| formula | symmetry | theory | shear modulus [GPa] | Young's modulus [GPa] |
|---|---|---|---|---|
| In6S7 | P21/m | r2SCAN+rVV10 | 24 | 62 |